DFT results

Compound, System, Functional, Remark, Result
pristine AlN (101̄0) facet, "Si atom (bonded to 3 H and N) of intact adsorbed SiH3(NiPr2), coverage 1.08 per nm²", HSE06 ΔSCF on r2SCAN+rVV10 geometries, "not checked against measurements; at best metastable, as a reacted form is lower", Si 2p3/2 CLS (reference: Si bonded to 3 H and N in SiH₃(NiPr₂) gas) 0.52 eV
surface-hydroxylated m-ZrO₂(001) (7.5 OH_br/nm²), "Si atom (in C3H9Si; bonded to 3 C, and to O of the surface) of reacted SiMe3Cl (split into C3H9Si (on O) and Cl (on Zr)), coverage 0.93 per nm²", r2SCAN ΔSCF on r2SCAN+rVV10 geometries, not checked against measurements; other products may be lower, Si 2p3/2 binding energy shift relative to Si bonded to 3 C and one Cl in gas-phase SiMe3Cl -1.17 eV; initial-state Si 2p3/2 chemical shift relative to Si bonded to 3 C and Cl in gaseous chlorotrimethylsilane (SiMe3Cl) -0.08 eV; screening contribution to the Si 2p3/2 binding-energy shift relative to Si bonded to 3 C and Cl in chlorotrimethylsilane vapour -1.09 eV
low-cristobalite SiO₂ (101) facet terminated by single silanols at 4.9/nm², "Si atom (in C4H13N2O3Si; bonded to O and 2 N, and to O of the surface) of the adsorbed product of the step O-SiH(NMe2)2* + O3 → O-Si(NMe2)2(OOOH)* (earlier: SiH(NMe2)3 binds at O-H and loses NMe2 as HNMe2), coverage 0.61 per nm²", HSE06 ΔSCF on r2SCAN+rVV10 geometries, not checked against measurements; the product may have lower forms, Si 2p3/2 core-level shift relative to Si bonded to H and 3 N in gas-phase SiH(NMe2)3 1.65 eV
surface-hydroxylated m-HfO₂(001) (7.6 OH_br/nm²), "Si atom (bonded to 4 Cl, and to O of the surface) of intact adsorbed SiCl4, coverage 0.95 per nm²", PBEsol ΔSCF on r2SCAN+rVV10 geometries, not checked against measurements, Si 2p3/2 binding energy shift relative to Si bonded to 4 Cl in gas-phase SiCl₄ -1.63 eV
pristine InP (110) facet, "Si atom (in Cl5Si2; bonded to 3 Cl and Si) of reacted Si2Cl6 (split into Cl5Si2 (on P) and Cl (on In)), coverage 0.68 per nm²", HSE06 ΔSCF on r2SCAN+rVV10 geometries, not checked against measurements; other products may be lower, Si 2p3/2 binding energy minus that of Si bonded to 3 Cl and Si in gaseous Si₂Cl₆ -1.29 eV
"germanium (100) surface (2×1) whose dimers each carry one hydrogen atom and one OH group, with all the groups on the same side of the row", "Si atom (in SiH2; bonded to 2 H, and to O and Ge of the surface) of reacted Si2H6 (split into H3OSi (with OH from the slab, on Ge) and H4Si (with no bond to the surface)), coverage 0.78 per nm²", r2SCAN ΔSCF on r2SCAN+rVV10 geometries, not checked against measurements; other products may be lower, Si 2p3/2 binding energy minus that of Si bonded to 3 H and Si in gaseous Si₂H₆ -0.96 eV; initial-state contribution to the Si 2p3/2 core-level shift relative to Si bonded to 3 H and Si in gas-phase Si₂H₆ 1.04 eV; final-state contribution to the Si 2p3/2 core-level shift relative to Si bonded to 3 H and Si in gas-phase Si₂H₆ -2.00 eV
pristine TiN (100) facet, "Si atom (bonded to 4 Br, and to N of the surface) of intact adsorbed SiBr4, coverage 0.86 per nm²", RPBE ΔSCF on r2SCAN+rVV10 geometries, "not checked against measurements; partly dissociated, with a bond stretched by over 18%; at best metastable, as a reacted form is lower", work-function-corrected Si 2p3/2 binding energy shift vs. Si with 4 bonded Br neighbours in SiBr₄ vapour (Φ of the adsorbate-free surface added) -5.87 eV